Simulation summary

crystal, method, remark, segregation energy from the same defect in bulk CuAl2 (negative if bound) [eV]
diffusion of the pair of substitutional S and a vacancy on Al sites along the Σ5 (310)[001] symmetric tilt grain boundary in θ-CuAl2, GGA-PBEsol, not checked against measurements, -1.54